| compound | case | theory | remark | result |
|---|---|---|---|---|
| iodine loss from adsorbed SiHI (SiHI* → SiH* + I*) on the Ni/Si-terminated NiSi(010) slab with bulk axes b < a < c | - | harmonic transition-state theory on r2SCAN+rVV10//rev-vdW-DF2 | the same calculation in rev-vdW-DF2 missed its lab check on barriers | base-10 logarithm of the forward reaction rate constant in s⁻¹ at 200 °C 10.2; base-10 logarithm of the forward reaction rate constant in s⁻¹ at 300 °C 10.7; base-10 logarithm of the forward reaction rate constant in s⁻¹ at 400 °C 11.0; base-10 logarithm of the per-site reverse rate constant in s⁻¹ at 300 °C and unit coverages 7.5 |
| the reaction SiH2F* → SiH2* + F* on Co/Si-terminated CoSi(100) | - | harmonic transition-state theory on r2SCAN+rVV10//rev-vdW-DF2 | the same calculation in rev-vdW-DF2 missed its lab check on barriers; the slab's lower magnetic state isn't used | base-10 logarithm of the forward reaction rate constant in s⁻¹ at 200 °C 7.1; base-10 logarithm of the forward reaction rate constant in s⁻¹ at 300 °C 8.1; base-10 logarithm of the forward reaction rate constant in s⁻¹ at 400 °C 8.7; base-10 logarithm of the per-site reverse rate constant in s⁻¹ at 300 °C and unit coverages 10.4 |
| tetragonal (P42/nmc) HfO2 with Al on 12.5% of the cation sites and compensating vacancies on 3.12% of the O sites, with the dopants filling adjacent cation planes in turn, normal to the polar phase's a axis | stress-free, Hf28Al4O62 cell | r2SCAN+rVV10 | this method missed its lab check; the tetragonal cell is distorted, and is tetragonal only on average | relative energy with respect to the ferroelectric Pca2_1 phase 9.8 meV per formula unit |
| B at the Σ5 (310)[001] symmetric tilt grain boundary of Ir (fcc) | interstitial, 4.28 solute atoms per nm² | r2SCAN + Landauer transport | this method missed its lab check on pure metals' clean boundaries; may not be converged | solute-induced increase in specific grain boundary resistance -0.027 fΩ m²; AR 0.762 fΩ m²; average reflection probability R 60.9 %; Landauer conductance per unit area 0.7990 ×10¹⁵ S/m² |